First-principles data

Compound, System, Functional, Remark, Binding energy Eb of the oxygen 1s level with respect to the vacuum level of the surface without adsorbates (calibrated to one measured line) [eV], O 1s chemical shift referenced to the substrate's own O 1s line [eV]
hydroxyl-covered monoclinic HfO2(-111) with OH densities of 2.3 nm⁻² (terminal) and 2.3 nm⁻² (bridging), "surface O atom (bonded to 2 Hf, and to C of the adsorbate; 0.9 Å below the adsorbate-free surface's top heavy atom) beside intact adsorbed CH2, adsorbed at a surface density of 0.76 × 10¹⁴ per cm²", PBEsol ΔSCF on r2SCAN+rVV10 geometries, "its lab check passed, but had no case like this; at best metastable, as a reacted form is lower; a bond of the surface opens", 536.55, 1.20